Formula, Space group, Case, Method, Remark, Result
ordered GaAs0.2Sb0.8, Imm2, -, DFT (PBE), -, distance from antimony to the furthest atom in its first coordination sphere 2.695 angstrom
CdSb, Pbca, +1% biaxial strain in the (001) plane, DFT (PBE), -, distance from antimony to the furthest atom in its first coordination sphere 3.208 angstrom; relative change in the (001) interplanar spacing -0.807 %
Ag3Sb, Pmmn, -, DFT (PBE), -, distance from antimony to the furthest atom in its first coordination sphere 3.142 angstrom
GaAlAsSb, Pmm2, under uniaxial strain of -2.25% in the [100] direction, DFT (PBEsol), -, distance from antimony to the furthest atom in its first coordination sphere 2.630 angstrom; strain averaged over the two transverse directions 0.555 %
ordered Sb2Se1.5Te1.5, Pm, under uniaxial strain of -2% in the [100] direction, PBE+D3(BJ), -, distance from antimony to the furthest atom in its first coordination sphere 3.555 angstrom; strain averaged over the two transverse directions 0.875 %
GeSb2Se2Te2, Imm2, 0.5 GPa, DFT (PBEsol), -, distance from antimony to the furthest atom in its first coordination sphere 3.187 angstrom; change in cell volume -1.228 %
Tl2BiSbTe4, C2/m, under uniaxial strain of +1.5% in the [100] direction, DFT (PBE), -, distance from antimony to the furthest atom in its first coordination sphere 3.115 angstrom; strain averaged over the two transverse directions -0.403 %
In4P2AsSb, Pmm2, +1.5% uniaxial strain along [010], DFT (PBE), -, distance from antimony to the furthest atom in its first coordination sphere 2.819 angstrom; strain averaged over the two transverse directions -0.428 %
Sb2V2P3Cl3, Pmm2, -, DFT (PBEsol), -, distance from antimony to the furthest atom in its first coordination sphere 2.694 angstrom
FeSbO4, F222, -, DFT (r2SCAN), -, distance from antimony to the furthest atom in its first coordination sphere 1.975 angstrom
Pd3Cd3Sb2, Pm, +3% (010) biaxial strain, DFT (PBEsol), -, distance from antimony to the furthest atom in its first coordination sphere 3.429 angstrom; relative change in the (010) interplanar spacing -3.847 %
In5PAs2Sb2, Imm2, -, DFT (PBE), -, distance from antimony to the furthest atom in its first coordination sphere 2.861 angstrom
Ge2Sb2Te5, Cm, -1% (001) biaxial strain, DFT (PBE), -, distance from antimony to the furthest atom in its first coordination sphere 3.326 angstrom; relative change in the (001) interplanar spacing 0.393 %
Ni6In2BiSb, Pmm2, -0.5% (100) biaxial strain, DFT (r2SCAN), -, distance from antimony to the furthest atom in its first coordination sphere 2.732 angstrom; relative change in the (100) interplanar spacing 0.461 %
Au3In5Sn3Sb, Amm2, +1.5% (001) biaxial strain, DFT (PBEsol), -, distance from antimony to the furthest atom in its first coordination sphere 3.157 angstrom; relative change in the (001) interplanar spacing -1.849 %
InGa3As2Sb2, Amm2, +3% biaxial strain in the (010) plane, DFT (r2SCAN), -, distance from antimony to the furthest atom in its first coordination sphere 2.790 angstrom; relative change in the (010) interplanar spacing -1.612 %
TaSbO5, Pm, under uniaxial strain of +1.2% in the [010] direction, DFT (PBE), -, distance from antimony to the furthest atom in its first coordination sphere 2.136 angstrom; strain averaged over the two transverse directions -0.055 %
InSb, Pmmn, under uniaxial strain of -0.75% in the [100] direction, DFT (PBE), -, distance from antimony to the furthest atom in its first coordination sphere 3.290 angstrom
InGaAsSb, Pmm2, -1.6% (100) biaxial strain, DFT (PBEsol), -, distance from antimony to the furthest atom in its first coordination sphere 2.761 angstrom; relative change in the (100) interplanar spacing 1.178 %
InAl3Sb4, Amm2, -1% uniaxial strain along [001], DFT (PBE), -, distance from antimony to the furthest atom in its first coordination sphere 2.827 angstrom; strain averaged over the two transverse directions 0.327 %
CoCuInSb, Pmn21, -, DFT (PBE), -, distance from antimony to the furthest atom in its first coordination sphere 2.732 angstrom
Ga3AlSb4, Pmm2, +0.75% uniaxial strain along [010], DFT (PBEsol), -, distance from antimony to the furthest atom in its first coordination sphere 2.674 angstrom; strain averaged over the two transverse directions -0.184 %
In4SbBi3, Amm2, under uniaxial strain of +1.6% in the [010] direction, DFT (PBEsol), -, distance from antimony to the furthest atom in its first coordination sphere 3.052 angstrom; strain averaged over the two transverse directions -0.704 %
BiSb3Te6, Cm, +2% (001) biaxial strain, PBE+D3(BJ), -, distance from antimony to the furthest atom in its first coordination sphere 3.310 angstrom; relative change in the (001) interplanar spacing -2.587 %
Ca2FeSbO6, P21/m, +3% (100) biaxial strain, DFT (PBE), not the ground state, distance from antimony to the furthest atom in its first coordination sphere 2.084 angstrom; relative change in the (100) interplanar spacing -2.411 %
BiSb3Se2Te4, Cm, +0.75% uniaxial strain along [010], PBE+D3(BJ), -, distance from antimony to the furthest atom in its first coordination sphere 3.125 angstrom; strain averaged over the two transverse directions -0.247 %
InGa2As2Sb, Imm2, -1% (001) biaxial strain, DFT (PBEsol), -, distance from antimony to the furthest atom in its first coordination sphere 2.757 angstrom; relative change in the (001) interplanar spacing 0.963 %
Ga5Al3As4Sb4, Cm, under uniaxial strain of +2% in the [100] direction, DFT (LDA), -, distance from antimony to the furthest atom in its first coordination sphere 2.675 angstrom; strain averaged over the two transverse directions -0.436 %
KSbSe2, P2/c, under uniaxial strain of +4.5% in the [001] direction, DFT (PBE), -, distance from antimony to the furthest atom in its first coordination sphere 2.981 angstrom; strain averaged over the two transverse directions -1.197 %
Sb4P3I3, Pm, 3 GPa, DFT (PBEsol), -, distance from antimony to the furthest atom in its first coordination sphere 3.199 angstrom; change in cell volume -8.949 %
Ga3PAsSb, Imm2, under uniaxial strain of +2.4% in the [001] direction, DFT (PBEsol), -, distance from antimony to the furthest atom in its first coordination sphere 2.600 angstrom; strain averaged over the two transverse directions -0.708 %
ordered AlAs0.875Sb0.125, Pm, +1% (001) biaxial strain, DFT (PBEsol), -, distance from antimony to the furthest atom in its first coordination sphere 2.645 angstrom; relative change in the (001) interplanar spacing -0.843 %